{"formula": "bare InAs(110) surface", "case": "reaction MeOH → OMe* + H* (dissociative adsorption), 1.57 nm² supercell", "xc": "HSE06-D3(BJ)//r2SCAN+rVV10", "remark": "r2SCAN+rVV10 missed its lab check on barriers", "activation barrier from the adsorbed state [eV]": 1.68, "ΔETS with reactants at infinite separation as reference [eV]": 0.81, "activation energy of the reverse reaction [eV]": 0.52}
{"formula": "hydroxylated monoclinic HfO2(-111) with 2.3 terminal and 2.3 bridging OH/nm²", "case": "reaction O-H* + NiCp2 → O-Ni(C5H5)* + CpH (first ligand exchange), 1.31 nm² supercell", "xc": "ωB97M-V//r2SCAN+rVV10", "remark": "r2SCAN+rVV10 missed its lab check on barriers; a higher saddle may lie on the way; a spin crossing wasn't calculated; the saddle may be that of another motion", "Ea (relative to an intermediate) [eV]": 1.53, "ΔETS with reactants at infinite separation as reference [eV]": 0.40, "reverse barrier relative to an intermediate state [eV]": 1.31, "energetic span of the reaction path, desorption included (largest rise from any state to a later one) [eV]": 1.53}
{"formula": "amorphous Si3N4 with 4.3 NH2 and 4.3 NH per nm²", "case": "etch step (*N)SiF3 + HCl(g) → *NH + SiClF3(g) (HCl breaking the last Si-N back bond; once the site has reacted with 2 HF), at the Si that starts bonded to F at 1.58, F at 1.58, F at 1.58 and N at 1.67 Å, whose 1.67 Å bond breaks, 1.16 nm² cell", "xc": "r2SCAN+rVV10", "remark": "this method missed its lab check on barriers; a higher saddle may lie on the way; a proton is already shared or passed in the adsorbed state; its edge-sharing tetrahedra may be unusually reactive; one patch of a glass that a learned potential made; one site of one small amorphous model; the surface is metastable, as it has a lower form", "energy barrier from the adsorbed reactants to the transition state [eV]": 1.42, "overall reaction barrier, taken as the greatest climb from any state to a later one on the energy profile including desorption [eV]": 1.51}
{"formula": "amorphous SiO2 with 4.1 OH per nm²", "case": "etch step (*O)3SiF + HBr(g) → (*O)2SiBrF + *OH (HBr breaking the Si-O back bond), at the Si that starts bonded to F at 1.58, O at 1.60, O at 1.61 and O at 1.63 Å, whose 1.63 Å bond breaks, 1.45 nm² cell", "xc": "HSE06-D3(BJ)//r2SCAN+rVV10 with a ωB97M-V cluster correction", "remark": "r2SCAN+rVV10 missed its lab check on barriers; one patch of a glass that a learned potential made; one site of one small amorphous model; the reference surface relaxed to a lower form; the surface is metastable, as it has a lower form", "energy barrier from the adsorbed reactants to the transition state [eV]": 1.33, "saddle-point energy relative to the separated-reactant asymptote [eV]": 1.01, "reverse barrier height [eV]": 1.60, "overall reaction barrier, taken as the greatest climb from any state to one after it [eV]": 1.33}